{"compound": "(311) PtIn2 surface", "space_group": "Fm-3m", "system": "7.7 Å thick", "method": "HSE12", "density of states within about 0.2 eV of the Fermi level [states/eV per atom]": 0.414}
{"compound": "CaY2O4", "space_group": "Fd-3m", "system": "substitutional vanadium impurity at the yttrium site, substituted fraction x = 1/16", "method": "r2SCAN+rVV10", "remark": "doubtful: the run may have ended in a false, metastable or unconverged electronic or spin state", "calculated widest gap near the Fermi level [eV]": 2.539, "calculated gap between filled and empty levels [eV]": 0.000}
{"compound": "Ge2Si", "space_group": "Pmm2", "method": "DFT (r2SCAN)", "lattice constant a [Å]": 3.955, "lattice constant b [Å]": 3.956, "lattice constant c [Å]": 16.73}
{"compound": "TaVGe", "space_group": "Pnma", "method": "r2SCAN+SOC", "remark": "doubtful: it includes the strain energy of another functional's geometry", "energy of formation [eV per atom]": -0.5}